Simulation summary

Within ωB97M-V//ωB97X-D3(BJ), the gas-phase dissociative electron attachment e⁻ + As2 → As⁻ + As (parent molecule: diarsenic) (remark: not checked against measurements) is found to have a 0 K thermochemical limit for the reaction of 2.83 eV.
Within ωB97M-V//ωB97X-D3(BJ), the formation of the AsO⁺/O⁻ ion pair in electron collisions with free AsO2 molecules (remark: not checked against measurements) is found to have a 0 K thermochemical limit for the reaction of 10.37 eV.
the gas-phase dissociative ionization e⁻ + Si(NMe2)2(OH) → Si(NMe2)2 + OH⁺ + 2 e⁻ was studied in PBE0-D3(BJ)//ωB97X-D3(BJ) (remark: not checked against measurements), where its 0 K thermochemical limit for the reaction equals 16.43 eV.
Within ωB97M-V//ωB97X-D3(BJ), the gas-phase ion-pair formation e⁻ + SnMe3(NEt2) → SnMe2(NEt2)⁺ + CH3⁻ + e⁻ (remark: not checked against measurements) is found to have a 0 K thermochemical limit for the reaction of 8.73 eV.
Within r²SCAN-D4//ωB97X-D3(BJ), the gas-phase dissociative ionization e⁻ + EtSH → CH2CH2SH + H⁺ + 2 e⁻ (parent molecule: ethanethiol) (remark: not checked against measurements) is found to have a 0 K thermochemical limit for the reaction of 17.63 eV.
Within r²SCAN-D4//ωB97X-D3(BJ), the gas-phase ion-pair formation e⁻ + ZnCl(OtBu) → Zn(OtBu)⁺ + Cl⁻ + e⁻ (remark: not checked against measurements) is found to have a 0 K thermochemical limit for the reaction of 8.91 eV.
HOCO⁻ formation through loss of neutral OH in DEA to gaseous CO(OH)2 (parent molecule: carbonic acid) was studied in ωB97M-V//ωB97X-D3(BJ) (remark: not checked against measurements), where its 0 K thermochemical limit for the reaction equals 3.30 eV.
the gas-phase electron-impact dissociative ionization ZrCl(OH) + e⁻ → OH⁺ + ZrCl + 2e⁻ was studied in PBE0-D3(BJ)//ωB97X-D3(BJ) (remark: not checked against measurements; a ground state's spin is unsure), where its 0 K thermochemical limit for the reaction equals 18.46 eV.
Within ωB97M-V//ωB97X-D3(BJ), the RuH2F⁻ + F dissociation channel of electron attachment to an isolated RuH2F2 molecule (remark: not checked against measurements) is found to have a 0 K thermochemical limit for the reaction of 2.65 eV.
the formation of the SiH(SiH3)2⁺/H⁻ ion pair in electron collisions with free Si3H8 molecules was studied in CCSD(T)//ωB97X-D3(BJ) (remark: not checked against measurements), where its 0 K thermochemical limit for the reaction equals 10.33 eV.
Within r²SCAN-D4//ωB97X-D3(BJ), the dissociative (e,2e) reaction of gas-phase AlBr2I leading to neutral AlBr2 and the I⁺ ion (remark: not checked against measurements) is found to have a 0 K thermochemical limit for the reaction of 13.69 eV.
Within ωB97M-V//ωB97X-D3(BJ), the gas-phase ion-pair formation e⁻ + FeCp(SiH3)(CO)2 → FeCp(CO)2⁺ + SiH3⁻ + e⁻ (remark: not checked against measurements; the double hybrid and the other functionals disagree) is found to have a 0 K thermochemical limit for the reaction of 7.87 eV.
Within PBE0-D3(BJ)//ωB97X-D3(BJ), the dissociative (e,2e) reaction of gas-phase TiCl3Br leading to neutral TiCl3 and the Br⁺ ion (remark: not checked against measurements) is found to have a 0 K thermochemical limit for the reaction of 14.89 eV.
Within ωB97M-V//ωB97X-D3(BJ), the gas-phase dissociative electron attachment e⁻ + PhCN → C7H4N (SMILES N#Cc1[c]cccc1) + H⁻ (parent molecule: benzonitrile) (remark: not checked against measurements) is found to have a 0 K thermochemical limit for the reaction of 4.12 eV.
Within B2GP-PLYP-D3(BJ)//ωB97X-D3(BJ), the gas-phase dissociative electron attachment e⁻ + SiMe3(NHtBu) → SiMe2(NHtBu)⁻ + CH3 (remark: not checked against measurements) is found to have a 0 K thermochemical limit for the reaction of 3.02 eV.
the gas-phase dissociative electron attachment e⁻ + RhCp(PMe3) → Rh(PMe3)⁻ + Cp was studied in r²SCAN-D4//ωB97X-D3(BJ) (remark: not checked against measurements; a ground state's spin is unsure), where its 0 K thermochemical limit for the reaction equals 2.59 eV.
the gas-phase dissociative ionization e⁻ + AlMe(NHMe) → AlMe⁺ + NHMe + 2 e⁻ was studied in PBE0-D3(BJ)//ωB97X-D3(BJ) (remark: not checked against measurements), where its 0 K thermochemical limit for the reaction equals 10.33 eV.
the gas-phase ion-pair formation e⁻ + GaMe(OSiH3) → Ga(OSiH3)⁺ + CH3⁻ + e⁻ was studied in B2GP-PLYP-D3(BJ)//ωB97X-D3(BJ) (remark: not checked against measurements), where its 0 K thermochemical limit for the reaction equals 10.39 eV.
Within PBE0-D3(BJ)//ωB97X-D3(BJ), the gas-phase dissociative ionization e⁻ + SiH(NHtBu) → SiH + NHtBu⁺ (rearranged) + 2 e⁻ (remark: not checked against measurements) is found to have a 0 K thermochemical limit for the reaction of 9.16 eV.
the gas-phase dissociative electron attachment e⁻ + RhOBr → RhO + Br⁻ was studied in CCSD(T)//ωB97X-D3(BJ) (remark: not checked against measurements; some of this molecule's thresholds have a large triples correction), where its 0 K thermochemical limit for the reaction equals -0.44 eV.
Within CCSD(T)//ωB97X-D3(BJ), the gas-phase dissociative ionization e⁻ + Ga(vinyl)2 → Ga(vinyl) + C2H3⁺ + 2 e⁻ (remark: not checked against measurements) is found to have a 0 K thermochemical limit for the reaction of 10.35 eV.
the gas-phase dissociative ionization e⁻ + BBr3(SMe2) → BBr2(SMe2)⁺ + Br + 2 e⁻ was studied in ωB97M-V//ωB97X-D3(BJ) (remark: not checked against measurements), where its 0 K thermochemical limit for the reaction equals 9.52 eV.
the dissociative (e,2e) reaction of gas-phase VH2 leading to neutral VH and the H⁺ ion was studied in CCSD(T)//ωB97X-D3(BJ) (remark: not checked against measurements), where its 0 K thermochemical limit for the reaction equals 16.15 eV.
Within r²SCAN-D4//ωB97X-D3(BJ), the PO⁻ + O dissociation channel of electron attachment to an isolated PO2 molecule (remark: not checked against measurements) is found to have a 0 K thermochemical limit for the reaction of 4.12 eV.